According to HISS, an O vacancy near the interface of SiO2 on the polar faces of 4H-SiC (5.0 Å into the amorphous SiO2 from interface 1, the Si face, (0001), of 4H-SiC against SiO2) (remark: one site in one model; shallow levels aren't counted) has a stable charge with the Fermi level at the VBM of 4H-SiC of 2 e and a stable charge with the Fermi level at the CBM of 4H-SiC of 0.00 e.